Calculated properties

Within r²SCAN, Cd<sub>3</sub>Mg<sub>2</sub>S<sub>3</sub>Te<sub>2</sub> (space group R3m) (remark: without LO-TO splitting) is found to have a top zone-centre optical mode of 368 cm^-1.

YScC (space group P2/m) was studied in r²SCAN, where its volume per atom equals 20.5 Å^3/atom.

vanadium(II) selenide (space group P6<sub>3</sub>/mmc) (uniaxial strain ∥ [0001]: -2%) was studied in GGA-PBEsol (remark: not the ground state; without LO-TO splitting), where its top zone-centre optical mode equals 256 cm^-1.

Within r²SCAN, HgMnSr<sub>2</sub>O<sub>2</sub>Se<sub>2</sub> (space group Cm) is found to have an enthalpy of formation of -1.83 eV per atom.

MoW<sub>2</sub>Nb<sub>2</sub>Ta (space group Cmmm) was studied in HSE, where its mean density of states in a window of roughly ±0.2 eV centred on E<sub>F</sub> equals 0.631 states/eV per atom.

Within r²SCAN, Cd<sub>2</sub>Na<sub>2</sub>RbCsO<sub>4</sub> (space group Cm) is found to have an average electronic part of the relative permittivity of 3.641 and a polarization-averaged long-wavelength refractive index of 1.908.

Within optB88-vdW, Mn5Si (space group R32) (remark: doubtful: the cell isn't fully relaxed) is found to have an enthalpy of formation of -0.10 eV per atom.

Within MACE-MPA-0 (machine-learned potential), PdMoNbTa (space group F-43m) is found to have a G<sub>VRH</sub> of 45.09 GPa, a Hill Young's modulus E<sub>H</sub> of 126.8 GPa, a single-crystal elastic constant C11 of 255.8 GPa, a single-crystal elastic constant C12 of 207.4 GPa, a single-crystal elastic constant C44 of 68.34 GPa and a ν<sub>H</sub> of 0.406.